Simulation summary

Crystal & Symmetry & Functional & Density [g/cm³] & Mean distance to the nearest neighbour [Å] & Lattice constant a [Å] & Lattice constant b [Å] & Lattice constant c [Å] & Β of the conventional cell [°] \\
\hline
TiAu$_6$Sn & C2/m & r2SCAN meta-GGA & 15.54 & 2.859 & 9.108 & 4.181 & 8.433 & 116.2 \\